According to r2SCAN meta-GGA, the (11-20) facet of YScCSe (space group R3m, no. 160) (film 5.4 angstroms in thickness) has a surface formation energy of 1.46 J/m2. At the BEEF-vdW level, the (10-10) facet of Mg6RhAg2 (space group P-3m1, no. 164) (film 8.0 angstroms in thickness) (remark: doubtful: it includes the strain energy of another functional's geometry) shows a surface formation energy of 0.92 J/m2. At the PBEsol+SOC level, the (11-20) facet of vanadium(II) sulfide (space group P-6m2, no. 187) (film 6.2 angstroms in thickness) shows a surface formation energy of 1.57 J/m2. At the PET-OMAD-S (machine-learned potential) level, the (10-10) surface of La2Ir (space group P-3m1) (14.6 Å film) shows a surface formation energy of 0.94 J/m2. At the HSE06 hybrid DFT level, the (100) facet of Hf2Al (space group I4/mcm, no. 140) (film 16.9 angstroms in thickness) (remark: doubtful: it includes the strain energy of another functional's geometry) shows a surface formation energy of 2.18 J/m2. At the r2SCAN meta-GGA level, the (100) facet of barium metatitanate (space group C2/m, no. 12) (film 12.9 angstroms in thickness) shows a surface formation energy of 0.36 J/m2. At the BEEF-vdW level, the (11-20) facet of Zr10Ga6N (space group P-31m, no. 162) (film 8.1 angstroms in thickness) (remark: doubtful: it includes the strain energy of another functional's geometry) shows a surface formation energy of 1.86 J/m2. At the r2SCAN meta-GGA level, the (110) surface of Rh8Ni (space group I4/mmm) (11.3 Å film) shows a surface formation energy of 2.57 J/m2.